## silicon-doped cubic BN (space group F-43m), 1.56% N-site substitution, 1.3×10²¹ cm⁻³, ordered neutral dopants, r2SCAN lattice parameters of the pristine host, site symmetry 3m, spin-orbit coupling neglected
LAK on r2SCAN geometries results
remark: not checked against measurements; another form is close in energy, and other methods may prefer it
fraction of the conduction band edge state on silicon: 2.1 %
CBM spin splitting (minority − majority): 0.026 eV